## ThCoSn (P-62m)
DFT-r2SCAN results
density: 10.80 g/cm³
energy above competing phases: -3 meV/atom
cohesive energy: 5.08 eV/atom
states at Fermi level: 0.27 per eV per atom

## Ti$_{5}$Tl (R32)
DFT-r2SCAN results
density: 6.81 g/cm³
energy above competing phases: 73 meV/atom
cohesive energy: 4.23 eV/atom
states at Fermi level: 0.55 per eV per atom

## In$_{5}$Pu (Cmmm)
DFT-r2SCAN results
density: 8.88 g/cm³
cohesive energy: 2.78 eV/atom
states at Fermi level: 0.66 per eV per atom

## rhombohedral FLaO
DFT-r2SCAN results
density: 6.04 g/cm³
energy above competing phases: -58 meV/atom
cohesive energy: 6.71 eV/atom
measured: FLaO (phase not stated): density = 6.02 g/cm³

## BNOSr (P2$_{1}$/c)
DFT-r2SCAN results
density: 4.17 g/cm³
energy above competing phases: 0 meV/atom
cohesive energy: 6.08 eV/atom

## Ga$_{3}$Mn$_{2}$ (P4$_{1}$32)
DFT-r2SCAN results
density: 6.85 g/cm³
energy above competing phases: 91 meV/atom
cohesive energy: 3.11 eV/atom
states at Fermi level: 0.50 per eV per atom

## AgCu$_{2}$S$_{4}$Sb (I-42m)
r2SCAN+rVV10 results
density: 4.90 g/cm³
energy above competing phases: 27 meV/atom
cohesive energy: 3.57 eV/atom

## AuNSr$_{2}$ (Cmcm)
DFT-r2SCAN results
density: 6.82 g/cm³
energy above competing phases: 3 meV/atom
cohesive energy: 3.70 eV/atom
states at Fermi level: 0.08 per eV per atom

## Sn$_{3}$SrTe$_{4}$ (R-3m)
r2SCAN+rVV10 results
density: 5.95 g/cm³
energy above competing phases: 38 meV/atom
cohesive energy: 3.48 eV/atom

## K3Y(BO3)2 (Pnnm)
DFT-r2SCAN results
density: 3.05 g/cm³
energy above competing phases: -44 meV/atom
cohesive energy: 5.71 eV/atom

## Sc$_{2}$Se$_{4}$Sr (Fd-3m)
DFT-r2SCAN results
density: 4.04 g/cm³
energy above competing phases: 142 meV/atom
cohesive energy: 4.81 eV/atom

## cubic La$_{2}$O$_{3}$
DFT-r2SCAN results
density: 5.88 g/cm³
energy above competing phases: -443 meV/atom
cohesive energy: 6.96 eV/atom
measured: density = 5.898 g/cm³ (cubic); La2O3 (P-3m1): cohesive energy = 7.052 eV per atom (heats of formation)

## Ho3Cu2Ga4 (P3m1)
DFT-r2SCAN results
density: 8.61 g/cm³
energy above competing phases: 37 meV/atom
states at Fermi level: 0.28 per eV per atom

## CaAl2(PO4)2F2 (C2)
r2SCAN+U results
density: 3.25 g/cm³
energy above competing phases: 13 meV/atom

## La$_{2}$N$_{3}$W (C2/c)
DFT-r2SCAN results
density: 8.73 g/cm³
energy above competing phases: 64 meV/atom
cohesive energy: 6.32 eV/atom
states at Fermi level: 0.40 per eV per atom

## CN$_{2}$Na$_{2}$ (C2/m)
DFT-r2SCAN results
density: 2.24 g/cm³
energy above competing phases: -161 meV/atom
cohesive energy: 4.45 eV/atom